DFT results

bare TiN(100), reaction CCTBA → CO* + C11H10Co2O5* (dissociative adsorption), 1.16 nm² cell by RPBE//r2SCAN+rVV10 (remark: not checked against measurements) → reaction energy ΔE, separated reactants → product 0.42 eV, reaction energy at the most stable site found, from separated reactants to product 0.16 eV
6-atom tungsten nucleus on the clean monoclinic WO3(001) surface, lowest form found, unreacted with the surface by r2SCAN+rVV10 (remark: this method missed its lab check; rests on an intact structure that is metastable against reacting with the surface) → energy per metal atom referenced to the bulk phase of the metal 2.25 eV, per-atom atomisation energy of the adsorbed cluster into gas-phase atoms, leaving the clean slab 6.10 eV, ΔE of fission into supported clusters of size 3 and 3 0.63 eV
NH2/OH/NH-terminated a-Si2N2O (1.7, 3.4 and 3.4 groups/nm², respectively), etch step (*NH)(*O)SiF2 + HF(g) + H2O(g) → (*NH)SiF3 + *OH + H2O(g) (HF breaking the Si-O back bond, with H2O as the proton's relay; once the site has reacted with 1 HF), at the Si that starts bonded to F at 1.58, F at 1.60, O at 1.62 and N at 1.68 Å, whose 1.62 Å bond breaks, 1.18 nm² cell by r2SCAN+rVV10 (remark: one patch of a glass that a learned potential made; one site of one small amorphous model; the surface is metastable, as it has a lower form) → E_HOMO (slab, before reaction, vs. vacuum) -5.51 eV, E_LUMO − E_vac of the slab before reaction -1.11 eV
CH3CH2OH adsorbed on Ru(0001) with a precoverage of 5.9 CH3 nm⁻², 1.02 nm² cell by rev-vdW-DF2 (remark: this method missed its lab check on clean surfaces; it binds differently on the clean surface) → ΔΔE_ads vs. clean surface (positive = weaker binding) 0.36 eV
amorphous multicomponent oxide with In, Ga and Zn cations in a mole ratio of 3:1:1, O atom (bonded to 2 In and 1 Ga; 2.01 Å from the defect) at interstitial H (charge -1; as a hydroxyl; nearest metals Ga at 2.5 Å, In at 2.6 Å, In at 2.7 Å, Zn at 2.8 Å and In at 2.8 Å) by LAK on r2SCAN geometries (remark: such values missed their lab check; a learned potential made the glass; it may ionize in a larger cell; metals trap two of the electrons, and in HSE06 such forms are almost never as stable as charge +1) → ¹⁷O NMR quadrupolar coupling parameter C_Q 3.93 MHz
pyridine adsorbed on Si(100)-(2×1), with one Br on each dimer atom, coverage 0.85 per nm², intact by r2SCAN+rVV10 (remark: not checked against measurements) → electronic adsorption energy ΔE_ads, exothermic negative -0.35 eV
the second transition state in the aqueous cleavage of the Si-O bond of Si(OH)3-OSi(OH)2F (a cluster model of SiO2) by H3PO4, 3 further explicit waters, etchant at 1 mol/L, associative path; at this point: H transfer by ωB97M-V/SMD//B3LYP-D4 → WBI of the Si–O bond to the leaving group 0.64, intrinsic atomic orbital (IAO) charge on the Si center 1.89 e, net atomic charge of the leaving O from IAO population analysis -1.02 e
S occupying a lattice site of Si with additional H near the interface between a film of Si3N4 and its Si(001) substrate, 3.3 Å into the Si from interface 1 by TASK (remark: one site in one model; includes a wider rearrangement of the stack; the same calculation in HSE06 missed its lab check) → ε(+1/0) − E_VBM, Si 0.33 eV, ε(0/-1) − E_VBM, Si 0.80 eV
decomposition of CH3O* into CH3* and O* over the Mo/Si-terminated (110) facet of MoSi2 in its tetragonal phase by r2SCAN+rVV10//rev-vdW-DF2 (remark: the same calculation in rev-vdW-DF2 missed its lab check) → transition-state energy relative to the adsorbed reactant 1.29 eV
hexagonal gallium nitride, N vacancy defect next to a S dopant on a N site, net spin 0 μB at charge +2 and 1 μB at charge +1 by hybrid DFT (HSE06) (remark: the pair isn't bound at some charges; such values missed their lab check) → E_rel (q = +2, from the q = +1 geometry) 0.76 eV, Huang–Rhys S of the final charge state +2 after a vertical transition at the geometry of charge state +1 29, effective harmonic phonon energy of the q = +2 potential energy curve in the +2/+1 configuration coordinate diagram 23 meV, E_rel (q = +1, from the q = +2 geometry) 0.71 eV, Huang–Rhys S of the final charge state +1 after a vertical transition at the geometry of charge state +2 26, effective harmonic phonon energy of the q = +1 potential energy curve in the +2/+1 configuration coordinate diagram 23 meV
O-vacancy defect near the interface between SiO2 and Si(001), 5.9 Å into the amorphous SiO2 from interface 1, total charge +1, reaction: Si-H-Si → Si-Si + H on a nearby anion by r2SCAN + transition-state theory with a kT/h prefactor (remark: one path at one site in one model; not checked against measurements) → log10(k_forward [s⁻¹]), ZPE included, at 125 °C -14.1, log10(k_forward [s⁻¹]), ZPE included, at 400 °C -2.8, log10(k_reverse [s⁻¹]) at 125 °C, incl. ZPE -6.5, log10(k_reverse [s⁻¹]) at 400 °C, incl. ZPE 1.7
reaction [Sr(C4H4O6)(H2O)6](aq) ⇌ [Sr(C4H4O6)(OH)(H2O)5]⁻(aq) + H⁺(aq), ligand, in any protonation state: L-tartrate by PBE0-D3(BJ)/SMD//B3LYP-D4 with no outer waters and a literature proton hydration energy (remark: the same calculation in ωB97M-V/SMD missed its lab check; the method's mean absolute error on like measurements is 4.1 log units) → acid dissociation exponent at 25 °C 18.2
elementary step Al(N(CH3)2)(C5H5)* -> Al(N(CH3)2)* + C5H5* over Al-terminated NiAl(100) by harmonic transition-state theory on RPBE//rev-vdW-DF2 (remark: an adsorbate's ring lies on the surface, and has nearly left its metal; the saddle is mainly another motion than the bond's breaking) → base-10 logarithm of the forward reaction rate constant in s⁻¹ at 200 °C 4.9, base-10 logarithm of the forward reaction rate constant in s⁻¹ at 300 °C 6.6, base-10 logarithm of the forward reaction rate constant in s⁻¹ at 400 °C 7.7
Mg on Ga's site near the interface of amorphous HfO2 on amorphous InGaZnO4, 3.1 Å into the amorphous InGaZnO4 from interface 1 by DFT (r2SCAN) (remark: one site in one model; shallow levels aren't counted; includes a wider rearrangement of the stack) → energetically favored charge state with the Fermi level at the top of the valence band of amorphous InGaZnO4 1 e, thermodynamically stable charge state for EF at the a-InGaZnO4 CBM -1 e
zinc-blende InP (F-43m), N on P's site next to O on P's site, charge -1, C1 but nearly Cs symmetry, local vibrational mode: the 3rd highest of 5 by DFT (r2SCAN) → mode frequency (harmonic) 439 1/cm, harmonic vibrational frequency (64-site supercell, single k-point) 434 1/cm, harmonic frequency ω with the defect oxygen atom labeled as ¹⁸O instead of ¹⁶O 416 1/cm
solid Hf(C12H28N2Si2)2 (C12H28N2Si2 has SMILES C[Si](C)(C)[N-]C1CCCCC1[N-][Si](C)(C)C), molecular crystal, space group P31, 3 formula units per primitive cell, hypothetical packing copied from the Zr analogue by rev-vdW-DF2 → mean r(Hf–N) 2.050 angstrom, min. intermol. H-H dist. 2.07 angstrom, intermolecular d_min(C···H) 2.86 angstrom, min. intermol. C-C dist. 3.64 angstrom